Calculations on the N_O–Ba_Hf complex in monoclinic hafnium oxide (space group P2₁/c, #14) (charge +2, spin 1/2, on the O site with 3 Hf at a mean 2.08 Å, about C1 symmetry, nucleus: O with 1 N at 1.36 Å, 2 Hf at 2.15 to 2.27 Å and 1 Ba at 2.54 Å, 1.36 Å from the atom with the most spin) with r2SCAN on HSE06 geometries yield a CQ(¹⁷O) of -11.2 MHz and a Voronoi spin population of the atom of 0.140 electrons.